Computed values

Q: What does r2SCAN+rVV10 give for the band of the O-H stretch of hydrogen-bonded OH bonded to two Hf (one mode per cell) at the reacting site before the step O-H* + O-HfCl3* → (O)2HfCl2* + HCl (earlier: HfCl4 binds at O-H and loses Cl as HCl) on hydroxylated m-HfO<sub>2</sub>(-111) with 2.3 terminal and 2.3 bridging OH groups per nm² (1.3 nm² per periodic cell) (remark: not checked against measurements)?
A: The out-of-plane IR intensity per cell is 28 km/mol.

Task: estimate the rev-vdW-DF2 result for the band of the antisymmetric deformation of CH3 bonded to N (the lower in wavenumber of 2 such; one mode per cell) at the reacting site after the step Hf(NEtMe)4 → Hf(NEtMe)3* + NEtMe* on pristine (0001) face of beta-Si<sub>3</sub>N<sub>4</sub> (1.5 nm² per periodic cell) (remark: not checked against measurements; the product may have lower forms).
Answer: out-of-plane IR intensity per cell 1.0 km/mol

Task: estimate the PBEsol result for the band of the Si-H stretch of SiH bonded to three Si (one mode per cell) at the reacting site before the step Cl* + H* → HCl(g) (at the two atoms of one dimer (Si-Cl and Si-H)) on otherwise unpassivated Si(001)-2×1 surface (2.4 nm² per periodic cell) (remark: not checked against measurements; rough, from few k-points).
Answer: infrared intensity per cell, sum of the two in-plane polarizations 18 km/mol

Task: estimate the rev-vdW-DF2 result for the band of the bend of CH bonded to two C and Ru (mixed with the C-C stretch of CH bonded to two C and Ru; umbrella of CH3 bonded to C; the highest in wavenumber of 5 such; 2 modes per cell) at the reacting site after the step O-H* + Ru(EtCp)(dmpd) → O-Ru(EtCp)* + Hdmpd (dmpd = 2,4-dimethylpentadienyl) on (101)-oriented alpha-cristobalite SiO<sub>2</sub> with 4.9 Q3 Si-OH surface sites per nm² (1.6 nm² per periodic cell) (remark: not checked against measurements; the product may have lower forms).
Answer: out-of-plane IR intensity per cell 1.4 km/mol

Q: What does r2SCAN+rVV10 give for the band of the symmetric N-H stretch of weakly hydrogen-bonded NH2 bonded to Al (6 modes per cell) at the reacting site before the step N-H* + MoO2Cl2 → N-MoO2Cl* + HCl on AlN(10-10), with one NH2 on each top Al and one H on each top N (0.9 nm² cell) (remark: not checked against measurements)?
A: The out-of-plane IR intensity per cell is 1.3 km/mol.

Task: estimate the r2SCAN+rVV10 result for the band of the bend of GeH bonded to three Ge (2 modes per cell) at the reacting site before the step PH3(g) → PH2* + H* (at two bonded surface atoms (bare Ge and bare Ge)) on otherwise hydrogen-covered germanium (110) face (1.4 nm² per periodic cell) (remark: not checked against measurements; this method's intensities are noisy on Si and Ge, and weak ones by twofold or more).
Answer: out-of-plane IR intensity per cell 0.6 km/mol

Task: estimate the PBEsol result for the band of the umbrella of CH3 bonded to N (2 modes per cell) at the reacting site after the step O-H* + SiMe2(NMe2)2 → O-SiMe2(NMe2)* + HNMe2 on hydroxylated α-Al2O3(0001), with 15.3 bridging OH per nm² (1.4 nm² cell) (remark: not checked against measurements; the product may have lower forms; rough, from few k-points).
Answer: infrared intensity per cell, sum of the two in-plane polarizations 3.4 km/mol

Task: estimate the rev-vdW-DF2 result for the band of the antisymmetric Ga-N stretch of NH bonded to three Ga (mixed with the skeletal bend at NH bonded to three Ga; skeletal bend at Ga bonded to F and three N; 11 modes per cell) on GaN(10-10), with one F on each top Ga and one H on each top N (1.0 nm² per periodic cell) (remark: not checked against measurements; less sure, as it couples to atoms that were held).
Answer: out-of-plane IR intensity per cell 3.5 km/mol